First-principles data

Formula; Symmetry; System; Theory; Remark; Result
cubic diamond (carbon); -; hydrogen–vacancy complex (H_i–v_C), spin-polarized, total moment 0 μB at charge state +1 and 1 μB at charge state 0; HSE06; may be a broken-symmetry spin state; "(+/0) thermodynamic transition level above the valence band edge 0.56 eV; (+/0) thermodynamic transition level below the conduction band edge 4.73 eV"
alpha-quartz silica; -; magnesium–aluminum complex (Mg_Si–Al_Si), lowest-energy configuration for each charge state; r2SCAN; "the pair may not be bound; its two charges lie on unlike sites or axes; not checked against measurements"; (-/2-) thermodynamic transition level above the valence band edge 2.30 eV
zirconium silicate; #141; ruthenium interstitial defect (Ru_i); HSE06; "a lower state may be missing; less sure for a partly filled d or f shell; the host's gap may be too narrow; this method missed its lab check"; "(4+/3+) thermodynamic transition level above the valence band edge 0.48 eV; (4+/3+) thermodynamic transition level below the conduction band edge 5.98 eV; (3+/2+) thermodynamic transition level above the valence band edge 1.81 eV; (3+/2+) thermodynamic transition level below the conduction band edge 4.65 eV; (0/2-) thermodynamic transition level above the valence band edge 5.07 eV; (0/2-) thermodynamic transition level below the conduction band edge 1.39 eV"
hexagonal molybdenum ditelluride; -; strontium replacing molybdenum (Sr_Mo); G₀W₀@r²SCAN + r²SCAN+rVV10 relaxation energies; "not converged with the cell's size; not checked against measurements"; (0/-) thermodynamic transition level above the valence band edge 0.34 eV
HfSiO4; I41/amd; Rh on Si's site; DD-RSH-CAM; "less sure for a partly filled d or f shell; an unsure finite-size correction"; "(4-/5-) thermodynamic transition level above the valence band edge 7.78 eV; (4-/5-) thermodynamic transition level below the conduction band edge 1.11 eV"
monoclinic HfO2; P21/c; Al on Hf's site next to W on Hf's site, in its lowest form at each charge; HSE06; "its two charges lie on unlike sites or axes; not checked against measurements"; "(+/0) thermodynamic transition level above the valence band edge 3.22 eV; pressure coefficient of the (+1/0) charge transition level with respect to the valence band edge -1 meV/GPa; shift per unit pressure of the (+1/0) trap depth measured from the conduction band edge, E_C − E_T 2 meV/GPa"
calcium fluoride; #225; fluorine–vacancy complex (F_i–v_Ca), lowest-energy configuration for each charge state; DD-r²SCAN; not checked against measurements; "(0/-) thermodynamic transition level above the valence band edge 3.49 eV; pressure coefficient of the (0/-1) charge transition level with respect to the valence band edge 21 meV/GPa; shift per unit pressure of the (0/-1) trap depth measured from the conduction band edge, E_C − E_T 50 meV/GPa"
rhombohedral LAO; -; indium replacing aluminum (In_Al); r²SCAN with HSE06 band edges + a polaron self-interaction correction; "r2SCAN misplaces the host's 4f levels; the host's gap may be too narrow"; "(+/0) thermodynamic transition level above the valence band edge 0.55 eV; (+/0) thermodynamic transition level below the conduction band edge 4.77 eV"